DFT results

formula	system	functional	Rh partial charge in the first reactant (Hirshfeld scheme) [e]	length of the reacting Cl–H bond in the second reactant [Å]	MBO(Cl–H) for the reacting bond in the second reactant	Hirshfeld atomic charge q(Cl) in the second reactant [e]
the gas-phase oxidative addition Rh(Me-amd)(CO)2 + HCl → RhH(Me-amd)Cl(CO)2	Me-amd: N,N'-dimethylacetamidinate	ωB97X-D3(BJ)	0.22	1.28	0.99	-0.13